Within r²SCAN, an O atom (bonded to 2 In and 1 Zn at 2.05 to 2.16 Å) in amorphous In-Ga-Zn oxide (In:Ga:Zn = 5:1:3) (defect-free, quenched sample 1) (remark: such values missed their lab check; a learned potential made the glass; the sign means little, as η is near 1) is found to have a quadrupole coupling C_Q of ¹⁷O of 3.96 MHz and a field-gradient asymmetry η of 0.91.